DFT results

Formula	Symmetry	Case	Method	Remark	Result
ZnSe	-	Se vacancy, lowest-energy configuration for each charge state	DD-r2SCAN	not checked against measurements	triply degenerate eigenvalue of the elastic dipole tensor (q = +2, EF = Ev, > 0 for dilatation of the crystal) 9.9 eV
Ta	No. 229	substitutional Sn impurity	DFT (PBEsol)	this method missed its lab check	principal value of the isotropic elastic dipole tensor, P (positive = expansive) 3.9 eV
cubic BAs	F-43m	Sb on B's site, in its lowest form at each charge	r2SCAN meta-GGA	not checked against measurements	triply degenerate eigenvalue of the elastic dipole tensor (q = +2, EF = Ev, > 0 for dilatation of the crystal) 22.9 eV
cubic CaF2	-	O-Y pair (O_F–Y_Ca), lowest-energy configuration for each charge state	r2SCAN meta-GGA	not checked against measurements	isotropic elastic dipole in charge state 0 (positive for lattice expansion) 0.4 eV
zinc blende Si0.5Ge0.5	-	Si-site Re, ordered alloy, ground-state structure in each charge state	DD-r2SCAN	not checked against measurements	triply degenerate eigenvalue of the elastic dipole tensor (q = -1, EF = Ev, > 0 for dilatation of the crystal) 1.6 eV
InP	-	In-site Fe, lowest-energy configuration for each charge state	r2SCAN meta-GGA	-	triply degenerate eigenvalue of the elastic dipole tensor (q = -1, EF = Ev, > 0 for dilatation of the crystal) -5.9 eV
GaAs	-	Be-S pair (Be_Ga–S_As), lowest-energy configuration for each charge state	DD-r2SCAN	-	isotropic elastic dipole in charge state 0 (positive for lattice expansion) -7.4 eV
AlAs	-	Al-site Cu, lowest-energy configuration for each charge state	HSE06 hybrid DFT	not checked against measurements	triply degenerate eigenvalue of the elastic dipole tensor (q = -2, EF = Ev, > 0 for dilatation of the crystal) -0.6 eV
zinc-blende CdTe	F-43m	As on Te's site, in its lowest form at each charge	r2SCAN meta-GGA	not checked against measurements	triply degenerate eigenvalue of the elastic dipole tensor (q = -1, EF = Ev, > 0 for dilatation of the crystal) -4.1 eV
zinc blende ZnS	No. 216	Mn interstitial defect, in the lowest-energy configuration along its migration path	DFT (PBEsol)	not checked against measurements	triply degenerate eigenvalue of the elastic dipole tensor (q = +2, EF = Ev, > 0 for dilatation of the crystal) 10.8 eV
GaP	-	Ga-site Sb, lowest-energy configuration for each charge state	HSE06 hybrid DFT	not checked against measurements	isotropic elastic dipole in charge state 0 (positive for lattice expansion) 9.8 eV